Compound & Symmetry & Functional & Result \\
\hline
tetragonal Mg$_{2}$Co$_{5}$GaSi$_{2}$ & #127 & r²SCAN & principal EFG component V$_{zz}$ at the Mg site 0.95 ×10²¹ V/m²; quadrupole asymmetry parameter for magnesium 0.52; magnitude of C$_{Q}$(Mg) 4.59 MHz; highest nuclear quadrupole resonance frequency of magnesium 1.31 MHz; principal EFG component V$_{zz}$ at the Ga site 1.59 ×10²¹ V/m²; quadrupole asymmetry parameter for gallium 0.00 \\
orthorhombic La$_{2}$AlGe$_{3}$ & #44 & r²SCAN & principal EFG component V$_{zz}$ at the Al site -0.86 ×10²¹ V/m²; quadrupole asymmetry parameter for aluminum 0.73; magnitude of C$_{Q}$(Al) 3.05 MHz; highest nuclear quadrupole resonance frequency of aluminum 0.842 MHz \\